Simulation summary

VPd3 (Pm-3m) by revPBE => electronic density of states near the Fermi level (within about 0.2 eV) 1.258 states/eV per atom, average v_F 2.214 10⁵ m/s, DOS spin polarization near E_F 85.45 %, largest local magnetic moment (spin contribution) 1.421 μ_B
Hf2Ti2CN3 (R3m, rhombohedral), (0001) in-plane biaxial strain of +1% by AM05 => electronic density of states near the Fermi level (within about 0.2 eV) 0.372 states/eV per atom